{"formula": "AgAlSSe", "sg": "R3m", "case": "Sb(Se) defect, (0001) biaxial strain ε∥ = +3% (ordered-cell indexing), 1 of 7 sublattice sites", "xc": "GGA-PBE", "substitution energy E_sub [eV]": 1.03}
{"formula": "ordered Ge0.75Si0.25", "sg": "P3m1", "case": "As(Si) defect (site 2 of 2), site fraction 1/8", "xc": "MACE-MPA-0 (machine-learned potential)", "substitution energy E_sub [eV]": -0.09}
{"formula": "rock salt yttrium antimonide", "sg": "Fm-3m", "case": "La(Y) defect, site fraction 1/16", "xc": "WC", "remark": "doubtful: it includes the strain energy of another functional's geometry", "substitution energy E_sub [eV]": 0.11}
{"formula": "Al3PAsSb", "sg": "P3m1", "case": "Sn(P) defect, site fraction 1/4", "xc": "LDA", "remark": "doubtful: it includes the strain energy of another functional's geometry", "substitution energy E_sub [eV]": 1.99}
{"formula": "MgYAg", "sg": "P31m", "case": "Au(Ag) defect (9-fold site), site fraction 1/9", "xc": "LDA", "remark": "doubtful: it includes the strain energy of another functional's geometry", "substitution energy E_sub [eV]": -1.31}
{"formula": "SnGeSi", "sg": "P3m1", "case": "Bi(Ge) defect (next to 3 Ge and 1 Sn), site fraction 1/8", "xc": "GGA-PBEsol", "substitution energy E_sub [eV]": 0.73}
{"formula": "WMoSSe3", "sg": "P3m1", "case": "vanadium substitutional on molybdenum, site fraction 1/4", "xc": "GGA-PBE", "remark": "doubtful: it includes the strain energy of another functional's geometry", "substitution energy E_sub [eV]": -0.04}
{"formula": "TaCrMoC3", "sg": "P3m1", "case": "N(C) defect (next to 3 Cr and 3 Mo), biaxial ε∥ = +1% on (0001), doping level 1/12", "xc": "GGA-PBE", "substitution energy E_sub [eV]": -0.85}
{"formula": "GeSe (germanium selenide)", "case": "As(Se) defect in a sheet, in-plane εxx = εyy = -1%, 1/16 substitution", "xc": "GGA-PBE", "substitution energy E_sub [eV]": 1.44}
{"formula": "sinoite (disilicon dinitride oxide)", "case": "C(N) defect, site fraction 1/16", "xc": "PET-OMat-S+D3(BJ) (machine-learned potential)", "substitution energy E_sub [eV]": 3.51}
{"formula": "Ge5Si7", "sg": "P1", "case": "Al(Ge) defect (site 5 of 5), site fraction 1/10", "xc": "PET-MAD-S 1.6 (machine-learned potential)", "substitution energy E_sub [eV]": 0.52}
{"formula": "Ag2S (silver sulfide)", "sg": "Cmcm", "case": "Br(S) defect, biaxial ε∥ = -2.4% on (001), doping level 1/8", "xc": "PBE+D3(BJ)", "remark": "doubtful: it includes the strain energy of another functional's geometry", "substitution energy E_sub [eV]": 1.14}
{"formula": "Ga4Al3Sb7", "sg": "Cm", "case": "Te substituting for Sb (site 1 of 7), 1 in 21", "xc": "LDA", "remark": "doubtful: it includes the strain energy of another functional's geometry", "substitution energy E_sub [eV]": 0.16}
{"formula": "Ta5NbN6", "sg": "Cm", "case": "Ru(Ta) defect (site 4 of 4), site fraction 1/10", "xc": "GGA-PBE", "remark": "doubtful: it includes the strain energy of another functional's geometry", "substitution energy E_sub [eV]": 4.27}
{"formula": "ordered Sn0.5Si0.5S2", "sg": "P-4m2", "case": "Br(S) defect (next to 2 Si), site fraction 1/16", "xc": "PBE+D3(BJ)", "remark": "doubtful", "substitution energy E_sub [eV]": 0.85}
{"formula": "In3PAs2", "sg": "Pmm2", "case": "S substituting for P, 1 in 4", "xc": "WC", "remark": "doubtful: it includes the strain energy of another functional's geometry", "substitution energy E_sub [eV]": -0.17}
{"formula": "HfReS2Se2", "sg": "P-6m2", "case": "P(Se) defect, (0001) biaxial strain ε∥ = +2.4% (ordered-cell indexing), 1 of 8 sublattice sites", "xc": "MACE-MPA-0 (machine-learned potential)", "remark": "doubtful: it includes the strain energy of another functional's geometry", "substitution energy E_sub [eV]": 1.72}
{"formula": "PtPdSe4", "sg": "P21/c", "case": "Au substituting for Pd, 1 in 4", "xc": "GGA-PBEsol", "remark": "doubtful: it includes the strain energy of another functional's geometry", "substitution energy E_sub [eV]": 1.08}
{"formula": "Hf2Si2SeS", "sg": "P4mm", "case": "Cl(S) defect, site fraction 1/4", "xc": "rev-vdW-DF2", "remark": "doubtful: it includes the strain energy of another functional's geometry", "substitution energy E_sub [eV]": 0.96}
{"formula": "LaPt5", "sg": "P6/mmm", "case": "Sr substituting for La, 1 in 6", "xc": "PET-OMat-S (machine-learned potential)", "substitution energy E_sub [eV]": 1.37}
{"formula": "GeSi5N8", "sg": "I-4", "case": "Ga substituting for Si (site 2 of 2), 1 in 10", "xc": "SevenNet-0 (machine-learned potential)", "substitution energy E_sub [eV]": 2.74}
{"formula": "BiSb3Se3Te3", "sg": "Cm", "case": "Cl(Se) defect (next to 6 Sb), site fraction 1/9", "xc": "SevenNet-l3i5+D3(BJ) (machine-learned potential)", "substitution energy E_sub [eV]": -0.55}
{"formula": "GaAlAsSb", "sg": "Pmm2", "case": "Te(Sb) defect, -3% (001) epitaxial strain ({001} in tetragonal indexing), dopant fraction 1/8", "xc": "r²SCAN", "remark": "doubtful: it includes the strain energy of another functional's geometry", "substitution energy E_sub [eV]": 0.35}
{"formula": "CoNi3O4", "sg": "Cmmm", "case": "Ga(Co) defect, site fraction 1/4", "xc": "GGA-PBE", "remark": "doubtful", "substitution energy E_sub [eV]": -2.40}
{"formula": "α-Al2O3", "sg": "R-3c", "case": "F substituting for O, 1 in 24", "xc": "GGA-PBE", "remark": "doubtful: it includes the strain energy of another functional's geometry", "substitution energy E_sub [eV]": 3.75}
{"formula": "Si4C3Ge", "sg": "I-42m", "case": "N(C) defect (site 1 of 2), site fraction 1/12", "xc": "GGA-PBE", "remark": "doubtful", "substitution energy E_sub [eV]": -0.32}
{"formula": "SnGe2", "sg": "P3m1", "case": "Mn(Sn) defect (site 2 of 2), site fraction 1/8", "xc": "SevenNet-l3i5 (machine-learned potential)", "substitution energy E_sub [eV]": 1.09}
{"formula": "TiMo2NbS8", "sg": "P3m1", "case": "Sb(Mo) defect (site 2 of 2), site fraction 1/6", "xc": "LDA", "remark": "doubtful: it includes the strain energy of another functional's geometry", "substitution energy E_sub [eV]": 4.93}
{"formula": "SnGe2SiO8", "sg": "Imm2", "case": "Al(Ge) defect (site 1 of 2), site fraction 1/6", "xc": "BLYP+D3(BJ)", "remark": "doubtful: it includes the strain energy of another functional's geometry", "substitution energy E_sub [eV]": -3.49}
{"formula": "ordered HgSe0.5Te0.5", "sg": "R3m", "case": "Cu(Hg) defect (next to 1 Se and 3 Te), site fraction 1/14", "xc": "GGA-PBEsol", "substitution energy E_sub [eV]": 0.21}
{"formula": "CoAg2Al3", "sg": "P3m1", "case": "Ge(Al) defect (site 3 of 3), site fraction 1/12", "xc": "SevenNet-0 (machine-learned potential)", "substitution energy E_sub [eV]": 0.19}
{"formula": "In2Te2S", "sg": "Cm", "case": "Si substituting for In (next to 1 S and 3 Te), 1 in 12", "xc": "GGA-PBE", "substitution energy E_sub [eV]": 1.15}